Within GFN1-xTB (tight binding), tungsten disulphide (P6_3/mmc) ([11-20] axis strained uniaxially by -1%) is found to have an energy relative to the unstrained cell of 1.083 meV/atom and a uniaxial stress, positive in tension of -2.043 GPa. rutile-type tungsten dioxide ((001) plane strained biaxially by -1.2%) was studied in PET-OMAD-S (machine-learned potential), where its energy relative to the unstrained cell equals 5.925 meV/atom and its mean in-plane stress, positive in tension equals -6.947 GPa.